First-principles data

compound & space group & case & method & energy in PBE above the mixture of its competing phases [meV per atom] \\
\hline
hexagonal IrSb & P63/mmc, no. 194 & compare: mixture & PBE against the same mixture & 103 \\
tetragonal SrIn3Ge & I4mm, no. 107 & compare: mixture & PBE against the same mixture & 50 \\